According to MS1, KCuF₆ in R3̄, No. 148 has a volume of 14 Å^3/atom.

At the DFT-r2SCAN level, Al₂GaP₃ in Immm, No. 71 shows a volume of 16 Å^3/atom.

According to rVV10, RuOCl₂ in Immm, No. 71 (at 2 GPa) has a volume of 18 Å^3/atom.

At the DFT-r2SCAN level, Fe₃Co₃Pt₂ in Fmmm, No. 69 (remark: doubtful: it relaxed to a cell whose proportions differ from the given one's by over 8%) shows a volume of 13 Å^3/atom.